We ran r2SCAN on Be_i at the Sb-terminated core of the 90° Shockley partial in gallium(III) antimonide (GaSb) [F-43m] (Burgers vector 1/6⟨112⟩, line along ⟨110⟩, glide plane (111), core structure: glide set, with the double-period reconstruction, one defect per 17.3 Å of line) (remark: this method missed its lab check in Si; the core shifts or is rebuilt, so it depends on the defects' spacing; includes the potential of a charged line, which depends on the cell) and found that its binding energy to the dislocation (positive = attractive) at a Fermi level 0.07 eV above the VBM is 1.04 eV and its binding energy to the dislocation (positive = attractive) at a Fermi level 0.35 eV above the VBM is 1.60 eV.
We ran r2SCAN on Ge on In's site at the In core of the perfect 60° dislocation in InP [F-43m] (Burgers vector 1/2⟨110⟩, line along ⟨110⟩, glide plane (111), core structure: glide set, with a 5/7 ring and a single period, one defect per 16.7 Å of line) (remark: this method missed its lab check in Si; includes the potential of a charged line, which depends on the cell) and found that its binding energy to the dislocation (positive = attractive) at a Fermi level 0.22 eV above the VBM is 0.50 eV and its binding energy to the dislocation (positive = attractive) at a Fermi level 0.89 eV above the VBM is 1.11 eV.
We ran dielectric-dependent r2SCAN hybrid on r2SCAN geometries on P substituting for N at a c-type threading screw dislocation (TSD) in aluminium nitride (AlN) [P63mc] (b = [0001], line direction [0001], lowest-energy core found, one defect every 10.0 Å along the line) (remark: the same calculation in r2SCAN missed its lab check in Si; the core shifts or is rebuilt, so it depends on the defects' spacing) and found that its dislocation binding energy of the defect with charge 0, positive if attractive is 4.52 eV.
We ran r2SCAN on Ru interstitial at the 90° Shockley partial dislocation in elemental silicon (Si) [Fd-3m] (Burgers vector 1/6⟨112⟩, line along ⟨110⟩, glide plane (111), core structure: glide set, with the single-period reconstruction, one defect per 15.4 Å of line) (remark: this method missed its lab check) and found that its binding energy to the dislocation (positive = attractive) at a Fermi level 0.08 eV above the VBM is 1.14 eV and its binding energy to the dislocation (positive = attractive) at a Fermi level 0.59 eV above the VBM is 1.14 eV.
We ran dielectric-dependent r2SCAN hybrid on r2SCAN geometries on Te substituting for Sb at the Sb core of a 30° Shockley partial in aluminium antimonide (AlSb) [F-43m] (Burgers vector 1/6⟨112⟩, line along ⟨110⟩, glide plane (111), core structure: glide set, with its core atoms paired along the line, one defect per 17.5 Å of line) (remark: the same calculation in r2SCAN missed its lab check in Si; the core shifts or is rebuilt, so it depends on the defects' spacing; includes the potential of a charged line, which depends on the cell) and found that its segregation energy from the bulk (charge state +1) to the dislocation core (charge state -1), Fermi level at mid-gap, sign chosen so that positive means attraction is 1.00 eV.
We ran HSE06 on r2SCAN geometries on interstitial F at the perfect screw dislocation in GaAs [F-43m] (Burgers vector 1/2⟨110⟩, line along ⟨110⟩, core structure: glide set, reconstructed with a double period, one defect per 16.0 Å of line) (remark: the same calculation in r2SCAN missed its lab check in Si) and found that its binding energy to the dislocation (positive = attractive) at a Fermi level 0.17 eV above the VBM is 2.88 eV and its binding energy to the dislocation (positive = attractive) at a Fermi level 1.16 eV above the VBM is 1.02 eV.
When phosphorus on the boron sublattice at the As-core 30° Shockley partial dislocation in boron monoarsenide (BAs) [F-43m] (Burgers vector 1/6⟨112⟩, line along ⟨110⟩, glide plane (111), core structure: glide set, with its core atoms paired along the line, one defect per 13.5 Å of line) is calculated with dielectric-dependent r2SCAN hybrid on r2SCAN geometries (remark: the same calculation in r2SCAN missed its lab check in Si), the segregation energy from the bulk (charge state +2) to the dislocation core (charge state 0), Fermi level at mid-gap, sign chosen so that positive means attraction is 1.47 eV.
We ran HSE06 on r2SCAN geometries on Mo substituting for Si at the Si core of an intrinsic (vacancy-type) Frank partial in carborundum (SiC) [P63mc] (4H, 1/4[0001] Burgers vector, ⟨11-20⟩ line, (0001) fault, lowest core configuration found, one defect per 12.3 Å of dislocation line) (remark: the same calculation in r2SCAN missed its lab check in Si) and found that its dislocation binding energy of the defect with charge 0, positive if attractive is 1.38 eV, its dislocation binding energy of the defect with charge +2, positive if attractive is 1.54 eV and its dislocation binding energy of the defect with charge +1, positive if attractive is 1.46 eV.